Calculated properties

crystal, space group, system, method, remark, result
low-cristobalite SiO2(101) (single-silanol coverage: 4.9 nm⁻²), -, "loss peak (mostly the O-H stretch of hydrogen-bonded OH bonded to Si; the lower in wavenumber of 2 such) in the infrared difference spectrum (after less before, reacting groups only, field normal to the surface, 20 cm-1 line width) of the step Hf-O-H* + InMe3 → Hf-O-InMe2* + CH4 (earlier: HfCl4 binds at O-H and loses Cl as HCl, then H2O replaces the grafted group's Cl with OH, releasing HCl (three times)), 1.6 nm² supercell", r²SCAN+rVV10, such values missed their lab check in r2SCAN+rVV10; the product may have lower forms, harmonic wavenumber 3331 1/cm
alpha-Al2O3, R-3c, "La-C pair (La_Al–C_Al), charge -1, C1 symmetry, local vibrational mode: the highest of 2", DFT-r2SCAN, "its lab check passed, but had no case like this", harmonic wavenumber 1126 1/cm; harmonic vibrational wavenumber after ¹²C → ¹³C isotopic substitution of the defect's C 1102 1/cm
orthorhombic Hf1 O2, Pca21, "H-Ta pair (H_i–Ta_Hf), charge -3, C1 symmetry, local vibrational mode: the highest of 3", DFT-r2SCAN, -, harmonic wavenumber 1918 1/cm; harmonic frequency with the defect's H replaced by D 1363 1/cm
bare AlN(10-10), -, "band of the antisymmetric N-C stretch of CH3 bonded to N (one mode per cell) at the reacting site after the step SiMe3(NMe2) → SiMe3* + NMe2*, 0.9 nm² cell", DFT-PBEsol, the product may have lower forms, harmonic wavenumber 1177 1/cm
β-Si3N4(0001) with surface densities of 6.0 nm⁻² for NH2 and 6.0 nm⁻² for NH, -, "band of the twist of NH2 bonded to Hf and Si (mixed with the wag of NH2 bonded to Hf and Si; the higher in wavenumber of 2 such; one mode per cell) at the reacting site after the step N-HfCl2(NH2)* + NH3 → N-HfCl(NH2)2* + HCl (earlier: HfCl4 binds at N-H and loses Cl as HCl, then NH3 replaces the grafted group's Cl with NH2, releasing HCl), 1.5 nm² supercell", rev-vdW-DF2, such values missed their lab check in r2SCAN+rVV10; the product may have lower forms, harmonic wavenumber 1040 1/cm
otherwise H-covered Si(110), -, "band of the rock of GeH3 bonded to Ge (2 modes per cell) at the reacting site after the step GeH4(g) → GeH3* + H* (at two bonded surface atoms (bare Ge and bare Ge)), 1.3 nm² cell", r²SCAN+rVV10, the product may have lower forms, ω_harm (intensity-weighted mean) 472 1/cm; ω_harm (D in place of H) 345 1/cm
amorphous InGaZnO4 with 6.9 OH/nm², -, "loss peak (mostly the O-H stretch of weakly hydrogen-bonded OH bonded to two Zn) in the infrared difference spectrum (after less before, reacting groups only, field normal to the surface, 20 cm-1 line width) of the step O-HfCl3* + H2O → O-HfCl2(OH)* + HCl (earlier: HfCl4 binds at O-H and loses Cl as HCl), 1.2 nm² supercell", r²SCAN+rVV10, "such values missed their lab check in r2SCAN+rVV10; one small patch, and a learned potential made the glass; other bonds also changed, which the equation doesn't show; the product may have lower forms", harmonic wavenumber 3725 1/cm
"iridium(111) carrying a quarter monolayer of oxygen in fcc hollows, (2×2)", -, "band of the symmetric Pt-C stretch of CH3 bonded to Pt (one mode per cell) at the reacting site after the step Pt(MeCp)Me3 → C9H15Pt* + H* (Pt(MeCp)Me3 dissociates at a C-H bond of the ring's methyl), 1.0 nm² supercell", DFT-PBEsol, such values missed their lab check in r2SCAN+rVV10; the product may have lower forms, harmonic wavenumber 566 1/cm
cubic Y2O3, Ia-3, "H-Zr pair (H_i–Zr_Y), charge -1, C1 symmetry, local vibrational mode: the highest of 3", DFT-r2SCAN, -, harmonic wavenumber 1184 1/cm; harmonic frequency with the defect's H replaced by D 848 1/cm
clean Mo(110), -, "band of the twist of CH2 bonded to two Mo and O (one mode per cell) at the reacting site after the step OMe* → H2C=O* + H* (earlier: OMe is adsorbed alone), 1.1 nm² supercell", rev-vdW-DF2, such values missed their lab check in r2SCAN+rVV10; the product may have lower forms, harmonic wavenumber 1060 1/cm
zinc-blende GaAs, -, "Cu-B pair (Cu_Ga–B_Ga), charge -1, Cs symmetry, local vibrational mode: the 2nd highest of 3", RPBE at r²SCAN's lattice, -, "harmonic mode frequency ω (64-site supercell, Brillouin zone sampled at one point) 507 1/cm"
bare Ru(0001), -, "band of the W-F stretch of F bonded to W (one mode per cell) at the reacting site before the step WF5* → WF4* + F* (earlier: WF6 dissociates at its bond to F), 1.0 nm² cell", rev-vdW-DF2, such values missed their lab check in r2SCAN+rVV10, harmonic wavenumber 655 1/cm